First-principles data

Crystal, Symmetry, Case, Theory, Remark, Result
L12 Ir₃Ti, Pm-3m, "(001) biaxial strain, ε = +2%", HSE06, without LO-TO splitting, top zone-centre optical mode 200 1/cm
BSiPN₄, R3, -, HSE06, -, calculated minimum direct energy gap 6.134 eV
Au-Zn compound Au₃Zn₂, Immm, at the lattice parameters of Au₃Cu₂, SevenNet-0 (machine-learned potential), doubtful: it relaxed to a cell whose proportions differ from the given one's by over 8%, lowest zone-center optical phonon frequency (negative if imaginary) 31.61 1/cm
Au₂HPS₄, P1, "(001) biaxial strain, ε = +3%", r2SCAN+D3(BJ), -, lowest zone-center optical phonon frequency (negative if imaginary) 47.58 1/cm; mean clamped-ion dielectric constant 5.435; directionally averaged long-wavelength refractive index 2.331
AuCd4, I4/mmm, -, r2SCAN, -, lowest zone-center optical phonon frequency (negative if imaginary) 45.59 1/cm
Mo-W compound MoW₃, Immm, "(010) biaxial strain, ε = -1%", r2SCAN, -, lowest zone-center optical phonon frequency (negative if imaginary) 136.9 1/cm
AlInPSb, P222₁, -, PBEsol, doubtful: the gap is so narrow that the bands may be inverted, directionally averaged hole effective mass (harmonic mean) 0.115 m_e
PtNi2Ga3, P4/mmm, -, PET-OMat-S (machine-learned potential), -, elastic stiffness coefficient c44 46.54 GPa; Poisson's ratio (Voigt–Reuss–Hill average) 0.418; v_L (polycrystal) 4.148 km s⁻¹; transverse sound velocity v_t of the polycrystalline aggregate 1.557 km s⁻¹; θ_D from elastic constants 221.8 K
BaSrCa2Sb2O, I4mm, -2.4% biaxial strain in the (001) plane, TASK, -, calculated minimum direct energy gap 1.612 eV
NbW, Fd-3m, -, PBEsol+DMFT, -, largest long-lived d-shell local moment in the paramagnetic state 0.073 Bohr magnetons; highest instantaneous on-site magnetic moment of the d electrons 1.711 Bohr magnetons; quasiparticle mass renormalisation 1.052
Hf-Fe compound HfFe₅, Cmmm, -, PBEsol, -, v_L (polycrystal) 5.330 km s⁻¹; transverse sound velocity v_t of the polycrystalline aggregate 2.687 km s⁻¹; θ_D from elastic constants 388.7 K
palladium platinum telluride (PdPtTe₂), Pmmm, -, PBEsol, without LO-TO splitting, top zone-centre optical mode 229 1/cm
SrCa3SiGeO8, C2, -, r2SCAN+D3(BJ), doubtful, directionally averaged hole effective mass (harmonic mean) 1.882 m_e
AlZnPS, R3m, -, PBEsol, -, lowest zone-center optical phonon frequency (negative if imaginary) 84.89 1/cm; mean clamped-ion dielectric constant 7.139; directionally averaged long-wavelength refractive index 2.672
chalcopyrite AlGaP₂, -, "(001) biaxial strain, ε = +1.5%", PBEsol, -, atomic volume 20.6 A^3/atom
InAgSiTe₄, I-4, -, PET-OMat-S (machine-learned potential), -, bulk modulus K 25 GPa
CaBa₂Na₃P₂Sb, Amm2, -, PBEsol, -, lowest zone-center optical phonon frequency (negative if imaginary) 61.47 1/cm
SnCdTeO₆, P312, at the lattice parameters of CdGeTeO₆, HSE06, -, lowest zone-center optical phonon frequency (negative if imaginary) 106.4 1/cm
lithium silver chloride (Li₄AgCl₅), R3m, +1% axial strain in the [1-100] direction, r2SCAN, -, a-axis length 3.927 angstrom; c-axis lattice parameter 48.94 angstrom; theoretical density 2.402 g/cm3; mean nearest-neighbor separation 2.376 angstrom; minimum first-shell distance around Cl 2.354 angstrom; longest Cl bond length in the first coordination shell 2.594 angstrom
SnPbSSe, Pmm2, -, optB88-vdW, -, atomic volume 28.6 A^3/atom
AgHSe, Aem2, -, LDA, -, lowest zone-center optical phonon frequency (negative if imaginary) 34.57 1/cm
Mg3PtGa3Ge2, P-62m, -, PET-OMAD-S (machine-learned potential), -, E_f -0.38 eV per atom
TeAsCl, P3m1, -, HSE06+D3, -, calculated electronic band gap 1.79 eV
FrCdCl3, Pm-3m, +2.25% shear strain between [110] and [001], PBEsol, -, low-frequency dielectric constant 11.5
gallium aluminum arsenide (GaAl₂As₃), C222, -, LDA, doubtful, m_e* 0.14 m_e
CaAgCdSi2, I-4m2, -, rev-vdW-DF2, -, atomic volume 20.1 A^3/atom
Au2MgSiO4, C2/m, -, r2SCAN, doubtful, low-frequency dielectric constant 13.0
sodium lead bromide (Na₂PbBr₄), Cmmm, -, PBEsol, -, lowest zone-center optical phonon frequency (negative if imaginary) 35.67 1/cm; mean clamped-ion dielectric constant 3.625; directionally averaged long-wavelength refractive index 1.904
GeSi₄C₄Sn, I-4, +0.75% axial strain in the [001] direction, r2SCAN, -, mean lateral strain ε_lat -0.198 %
Sn₃GeS₂Se₆, P3m1, "+2.4% [1-100] uniaxial strain, lateral dimensions fixed", HSE12, -, calculated minimum direct energy gap 1.263 eV
Ni-Cu compound Ni₅Cu, P4/mmm, -, r2SCAN, -, density of states within about 0.2 eV of the Fermi energy 1.125 states/eV per atom; spin polarization around the Fermi energy -75.18 %; largest atomic spin magnetic moment 0.814 Bohr magnetons
ScInO3, P63/mmc, -, r2SCAN, without LO-TO splitting, top zone-centre optical mode 648 1/cm